Calculated properties

Q: What does kinetic Monte Carlo on BEEF-vdW (Quantum ESPRESSO) give for the oxygen adlayer formed by exposing Mo(110) to 1000 langmuirs of O2 at 300 K?
A: The oxygen coverage is 1 ML.

Q: What does kinetic Monte Carlo on PET-MAD (a learned potential) give for oxygen on Pt(111), after 3 L of O2 at 350 K?
A: The oxygen coverage is 0.41 ML.

Task: estimate the kinetic Monte Carlo on r²SCAN (VASP) result for the oxygen adlayer formed by exposing W(110) to 3 langmuirs of O2 at 350 K.
Answer: oxygen coverage 0.087 ML

Q: What does kinetic Monte Carlo on BEEF-vdW (Quantum ESPRESSO) give for the oxygen adlayer formed by exposing V(110) to 300 langmuirs of O2 at 250 K?
A: The oxygen coverage is 1 ML.